Crystal  Symmetry  System  Theory  Result
FeCo2  -  thin film exposing the (001) face, thickness ≈ 8 Å, indexed as {0001} in the underlying hexagonal cell, Mn substituted for the outermost Fe  optB88-vdW  electron work function 4.69 eV
HfMoO5  Cm  (010) surface, 9.6 Å film  PBEsol  ionisation energy 6.99 eV